Computed values

| crystal | case | functional | remark | number of broken back bonds in the cell |
|---|---|---|---|---|
| single-layer MoS₂ sheet with 11.5 sulfur atoms removed per square nanometer and 2 O put in place of each | 1.40 nm² slab cell | r²SCAN+rVV10 | a rebuilt layer, which a real surface needn't reach | 24 |
| aminated m-HfO₂(001) (initially 3.8 μ-NH₂ nm⁻² and 3.8 μ-OH nm⁻²) at an adsorbed HCl coverage of 1.9 nm⁻² | 1.05 nm² slab cell | r²SCAN+rVV10 | a rebuilt layer, which a real surface needn't reach; the starting surface has a lower form | 4 |
| initially bare α-Al2O3(0001), after replacing 7.3 O per nm² by 2 Cl each | 1.37 nm² cell | r²SCAN+rVV10 | a rebuilt layer, which a real surface needn't reach | 6 |
| bare Al(100) following fluorine adsorption, 12.6 × 10¹⁴ cm⁻² F added | 1.27 nm² slab cell | r²SCAN+rVV10 | a rebuilt layer, which a real surface needn't reach | 32 |
| partially F-substituted Si(110):H (one H per top Si atom, 7.2 H nm⁻² exchanged for F) | 1.25 nm² slab cell | r²SCAN+rVV10 | - | 0.0 |
| HBr-adsorbed bixbyite In₂O₃(111) (1.7 HBr/nm², initially bare) | 1.78 nm² slab cell | r²SCAN+rVV10 | - | 0.0 |
| SiO₂(0001) (α-quartz, initially bare, Si-O-Si terminated) after O → 2 Cl substitution at 2.8 sites/nm² | 1.44 nm² slab cell | r²SCAN+rVV10 | a rebuilt layer, which a real surface needn't reach | 2 |
| bare Ir(111) following bromine adsorption, 7.9 × 10¹⁴ cm⁻² Br added | 0.76 nm² slab cell | r²SCAN+rVV10 | - | 0.0 |
| initially bare rutile SnO2(110), after replacing 3.1 O per nm² by 2 Cl each | 1.29 nm² cell | r²SCAN+rVV10 | sensitive to the slab's thickness | 0.0 |
| bare Pt(111) following chlorine adsorption, 1.2 × 10¹⁴ cm⁻² Cl added | 0.80 nm² slab cell | r²SCAN+rVV10 | r2SCAN+rVV10's magnetism here may be an artefact | 0.0 |
| initially bare Ge(100), with buckled dimers (p(2×2)), after adsorbing 12.5 N per nm² | 1.28 nm² cell | r²SCAN+rVV10 | a rebuilt layer, which a real surface needn't reach | 28 |
| bare Ni(111) following chlorine adsorption, 1.6 × 10¹⁴ cm⁻² Cl added | 0.62 nm² slab cell | r²SCAN+rVV10 | - | 0.0 |
| Si0.5Ge0.5(100), with OH on each dimer's Si and H on its Ge, on alternate sides of the row, after replacing 0.8 OH per nm² by Cl | 1.23 nm² cell | r²SCAN+rVV10 | one random arrangement of the alloy | 0.0 |
| initially bare NiSi(010), in the setting Pnma, whose b is the shortest axis, after adsorbing 14.2 Br per nm² | 1.13 nm² cell | r²SCAN+rVV10 | a rebuilt layer, which a real surface needn't reach; the starting surface has a lower form | 22 |
| initially bare CoSi2(111), ending in a Si-Co-Si trilayer, after adsorbing 8.2 H per nm² | 1.10 nm² slab cell | r²SCAN+rVV10 | - | 0.0 |
| initially clean InP(110) after adsorption of 2.7 H atoms per nm² | 1.47 nm² slab cell | r²SCAN+rVV10 | - | 0.0 |
| a rearranged form of amorphous Si3N4 with F and NH, after replacing 2.6 N per nm² by 3 F each | 1.16 nm² cell | r²SCAN+rVV10 | a rebuilt layer, which a real surface needn't reach; one patch of a glass that a learned potential made | 2 |
| initially bare TiN(100), after adsorbing 8.4 H per nm² | 0.71 nm² cell | r²SCAN+rVV10 | a rebuilt layer, which a real surface needn't reach | 4 |
| bare Rh(100) following oxygen adsorption, 7.0 × 10¹⁴ cm⁻² O added | 1.15 nm² slab cell | r²SCAN+rVV10 | its electronic state is in doubt | 0.0 |
| initially bare m-ZrO₂(-111) after substitution of 1.5 O/nm² by 2 F per O removed | 1.33 nm² slab cell | r²SCAN+rVV10 | - | 0.0 |
| AlN(10-10), with one NH2 on each top Al and one H on each top N, after adsorbing 8.6 HF per nm² | 0.93 nm² slab cell | r²SCAN+rVV10 | a rebuilt layer, which a real surface needn't reach | 6 |
| bare Cu(100) following bromine adsorption, 1.0 × 10¹⁴ cm⁻² Br added | 1.01 nm² slab cell | r²SCAN+rVV10 | - | 0.0 |
| GaN(0001), with OH on three in four of the top Ga atoms and H2O on the rest, after adsorbing 3.8 HF per nm² | 1.05 nm² cell | r²SCAN+rVV10 | a rebuilt layer, which a real surface needn't reach; the polar slab has an unscreened field; the starting surface has a lower form | 3 |
| (101)-oriented anatase-phase TiO₂ with HBr adsorbed on its previously bare surface at an areal density of 5.2 nm⁻² | 1.16 nm² slab cell | r²SCAN+rVV10 | - | 0.0 |